Computed values

[r²SCAN] Ca2ZnCdSi2 (space group C2/m) (remark: doubtful: the cell and its end members may not have kept one structure): energy of mixing from CaZnSi and CaCdSi in the P63/mmc structure = 8.495 meV/atom